Within PBEsol, MgZn2S3 (space group I-4m2) is found to have a frequency of the lowest Γ-point optical mode (negative values denote imaginary frequencies) of 84.67 1/cm, a Tr(κ$_{L}$)/3 at 300 K of 15.91 W/(m K), a phonon thermal conductivity perpendicular to the c-axis at 300 K of 17.66 W/(m K) and an isotropic average of the lattice thermal conductivity tensor at 300 K in the absence of isotopic disorder of 16.52 W/(m K).
When CaS (Fm-3m) is measured, the smallest direct gap is 5.34 eV (NaCl type, single crystal, 2 K, direct gap at X point). oldhamite (calcium sulfide) was studied in GW (G₀W₀@LDA), where its computed E$_{g}$^dir equals 5.012 eV.
Within WC, hcp Li (space group P63/mmc) is found to have a basal-plane ρλ of 9.371 10⁻¹⁶ Ω m² and a ρλ along the c-axis of 9.915 10⁻¹⁶ Ω m².
Within PBE0@PBE, Si2N2O (space group Cmc21) (+3% uniaxial strain along [010], other dimensions held) is found to have a computed E$_{g}$^dir of 7.084 eV.